Al3 Ga1 N4 (Cm), (010)-oriented surface, 7.8 Å film / HSE06@PBE / E_vac − E_CBM 2.86 eV
beta-platinum(II) iodide, (001)-oriented surface, 10.2 Å film / PBEsol / E_vac − E_CBM 5.18 eV
Bi1 Sb3 Se4 Te2, neutral V_Se defect (site 2 of 4) in a sheet, 20-atom cell / rev-vdW-DF2 / E_vac − E_CBM 4.74 eV
cesium tin(IV) iodide double perovskite, (111)-oriented surface, 13.3 Å film / PBEsol / E_vac − E_CBM 5.37 eV
S3 Se2 Te1 W3 (Cm), nanosheet, 1 layer / r²SCAN+D3(BJ) (remark: doubtful) / E_vac − E_CBM 4.25 eV
S3 Sb4 Te3 (C2/m), (010)-oriented surface, 8.1 Å film / revPBE / E_vac − E_CBM 3.72 eV
anatase TiO2 (I41/amd), (110) surface, 6.7 Å film / LDA+U / E_vac − E_CBM 4.10 eV [measured: TiO2 (anatase, I41/amd): electron affinity 3.9 eV]
CuPt-type InGaP2, (11-20)-oriented surface, 4.0 Å film / LDA / E_vac − E_CBM 3.93 eV
C1 Cl2 N2 Sr2 (C2/m), (010)-oriented surface, 8.5 Å film / revPBE+D3(BJ) / E_vac − E_CBM 1.44 eV
calcium plumbate (Pbam), (010)-oriented surface, 4.9 Å film / PBE / E_vac − E_CBM 2.77 eV
Al1 Ga2 In1 P4 (Cm), (010)-oriented surface, 7.9 Å film / PBE / E_vac − E_CBM 4.07 eV
As2 Ba1 Ga2 (P2_1/c), (010)-oriented surface, 19.7 Å film / HSE06@PBE / E_vac − E_CBM 2.41 eV
Sb4 Se3 Te3 (Pm), nanosheet, 2 layers / HSE06@PBE (remark: doubtful) / E_vac − E_CBM 4.67 eV
Cd1 S2 Zn1 (R3m), (11-20)-oriented surface, 5.9 Å film / LDA / E_vac − E_CBM 4.23 eV
Al2 As1 P1 (R3m), (11-20)-oriented surface, 6.0 Å film / revPBE+D3(BJ) / E_vac − E_CBM 4.96 eV
Cu1 In1 S1 Se1 (R3m), (11-20)-oriented surface, 6.0 Å film / RPBE / E_vac − E_CBM 4.19 eV
cadmium selenide, (110) surface slab, about 9 Å thick / WC / E_vac − E_CBM 4.36 eV
Ga1 N6 Sc5 (C2/m), (100)-oriented surface, 6.8 Å film / PBE / E_vac − E_CBM 2.81 eV
wurtzite indium arsenide, (10-10)-oriented surface, 14.9 Å film / WC / E_vac − E_CBM 4.45 eV [measured: InAs (zincblende, F-43m): electron affinity 4.9 eV (298 K)]
molybdomenite (lead selenite), nanosheet, 1 layer / rev-vdW-DF2 / E_vac − E_CBM 2.53 eV
3R-tungsten disulfide, nanosheet, 1 layer / PBE+D3(BJ) / E_vac − E_CBM 3.77 eV
Mo2 S3 Te1 (Cm), nanosheet, 2 layers / r²SCAN+rVV10 (remark: doubtful) / E_vac − E_CBM 3.62 eV
Mg1 O3 Zn2 (C2), (100)-oriented surface, 14.5 Å film / PBEsol / E_vac − E_CBM 4.01 eV
hydrophilite (calcium chloride), (010)-oriented surface, 16.2 Å film / r2SCAN / E_vac − E_CBM 2.28 eV
Cd5 Se1 Te4 (R3m), (11-20)-oriented surface, 6.8 Å film / PBEsol / E_vac − E_CBM 3.87 eV
In1 N4 Sc2 Y1 (I-4m2), (100)-oriented surface, 11.7 Å film / PBE / E_vac − E_CBM 2.85 eV
Ag1 F2 Li1 (P6_3/mmc), (11-20)-oriented surface, 7.3 Å film / PBE+D4 / E_vac − E_CBM 4.43 eV
hawleyite (cadmium sulfide), (110)-oriented surface, 6.3 Å film / PBE / E_vac − E_CBM 4.15 eV [measured: CdS (wurtzite, P63mc): electron affinity 4.73 eV]
As3 In5 Sb2 (Imm2), (100)-oriented surface, 6.8 Å film / LDA / E_vac − E_CBM 4.48 eV
Al1 As3 Ga1 In1 (P3m1), (11-20)-oriented surface, 6.2 Å film / HSE06@PBE / E_vac − E_CBM 4.48 eV
Bi1 Ir2 Nb1 S8, neutral V_S defect (site 5 of 8) in a sheet, 36-atom cell / PBEsol (remark: doubtful) / E_vac − E_CBM 5.61 eV
Ge2Sb2Te5 (Cm), (010) surface, 6.0 Å film / PBEsol / E_vac − E_CBM 3.87 eV